In₄NP₂Sb (space group P3m1), ordering with P3m1 symmetry, 20% of pairs unlike by MS-PBEl (remark: doubtful: it includes the strain energy of another functional's geometry) → relative energy vs. the P3m1 ordering with 40% heteroatomic pairs -0.320 meV atom⁻¹
C₄MoSi₂Zr (space group P3m1), ordering with P3m1 symmetry, 20% of pairs unlike by mBEEF (remark: doubtful: it includes the strain energy of another functional's geometry) → relative energy vs. the P3m1 ordering with 40% heteroatomic pairs -85.24 meV atom⁻¹
Ga4N2PAs (space group P3m1), P3m1 order with 20% unlike pairs by HSE (remark: doubtful: it includes the strain energy of another functional's geometry) → relative energy vs. the P3m1 ordering with 40% heteroatomic pairs -23.80 meV atom⁻¹
NbMoSi2C4 (space group P3m1), P3m1 order with 10% unlike pairs by r²SCAN → relative energy vs. the P3m1 ordering with 40% heteroatomic pairs -108.3 meV atom⁻¹